DFT-HSE06 gives the (010) surface plane of Mg2Rh3Si (magnesium rhodium silicide) (Cmmm) (19.0 Å slab) a calculated energy band gap of 0.0 eV.
DFT-HSE06 gives the (100) surface of Zr2AuGe2 (P4/mbm) (6.8 Å film) a calculated energy band gap of 0.0 eV.
DFT-HSE06 predicts that the (100) surface of CaRhSi (P4/nmm) (8.2 Å film) has a calculated energy band gap of 0.0 eV.
DFT-HSE06 gives the (0001) surface of Nb4VSn2 (R-3m) (13.1 Å film) a calculated energy band gap of 0.0 eV.
r2SCAN+D4 predicts that La6SbBi5 (C2/m) has a calculated energy band gap of 0.0 eV.
HSE06+D3(BJ) gives Cu2BrCl3 (Pm) a calculated energy band gap of 1.7 eV.
DFT-HSE06 predicts that the (001) surface plane of PtGeTe (P2_13) (15.6 Å slab) has a calculated energy band gap of 0.2 eV.
DFT-PBEsol predicts that the (110) surface plane of TiHfNbC3 (titanium hafnium niobium carbide) (I4mm) (6.7 Å slab) has a calculated energy band gap of 0.0 eV.
HISS+SOC gives Pb4SSe2Te (P4/mmm) (remark: doubtful: the gap is so narrow that the bands may be crossed or inverted) a calculated energy band gap of 0.1 eV.
HSE12 gives the (100) surface plane of AlGa4P4As (I-4m2) (5.8 Å slab) a calculated energy band gap of 1.2 eV.
DFT-r2SCAN predicts that the Fe-Co compound Fe3Co2 (P4/mmm) has a calculated energy band gap of 0.0 eV.
HSE12 predicts that La2ZnVO6 (lanthanum zinc vanadium oxide) (R-3) has a calculated energy band gap of 3.6 eV.